formula  symmetry  system  method  remark  formation energy [eV]
ordered In$_{0.5}$Ga$_{0.5}$As$_{0.25}$Sb$_{0.75}$  #38  In$_{As}^{×}$ defect, 32-atom cell, from the pure elements  r²SCAN  -  1.43
Sr5InGa5  P-6m2  neutral Sr vacancy (14-fold site), 33-atom cell, from the pure elements  r²SCAN  doubtful: it includes the strain energy of another functional's geometry  1.09
As$_{5}$Ga$_{6}$InP$_{2}$  #44  V$_{As}^{×}$ defect (site 1 of 5), 28-atom cell, from the pure elements  PET-OMat-S+D3(BJ) (machine-learned potential)  -  2.14
Sr$_{4}$Zn  #221  V$_{Sr}^{×}$ defect (12-fold site), 35-atom cell, Sr-rich  r²SCAN  -  0.73
ordered Rb$_{0.5}$Li$_{0.5}$Cl  #129  V$_{Rb}^{×}$ defect, 32-atom cell, from the pure elements  SevenNet-0 (machine-learned potential)  -  3.39
AlAuHf  #194  V$_{Hf}^{×}$ defect, 36-atom cell, from the pure elements  PBEsol  doubtful: the cell's symmetry or starting geometry may have kept it from a lower structure  1.11
CGe$_{2}$Sn  #187  V$_{C}^{×}$ defect, 32-atom cell, from the pure elements  MACE-MPA-0 (machine-learned potential)  -  -1.06
Bi$_{3}$Y$_{4}$  #220  V$_{Y}^{×}$ defect, 28-atom cell, Y-rich  HSE06  doubtful: it includes the strain energy of another functional's geometry  0.79